{"compound": "monoclinic HfO₂", "space_group": "P2₁/c", "system": "La–Sc complex (LaHf–ScHf), charge -1, spin 1/2, about C1 symmetry, nucleus: Hf with 7 O at 2.05 to 2.22 Å, 3.05 Å from the atom with the most spin", "method": "HSE06 hybrid DFT", "remark": "this charge is never the stable one", "Voronoi spin population of the atom [electrons]": -0.005, "d-projected spin magnetization within the atom's PAW sphere [electrons]": -0.005}
{"compound": "4H-SiC", "system": "Cl–Ti complex (ClC–TiSi), 4H polytype, charge +2, spin 1/2, on the quasi-cubic site of C and the quasi-cubic site of Si, about Cs symmetry, nucleus: Si with 4 C at 1.82 to 1.91 Å, 3.23 Å from the atom with the most spin, mean of 2 alike", "method": "r²SCAN on HSE06 geometries", "Voronoi spin population of the atom [electrons]": 0.006}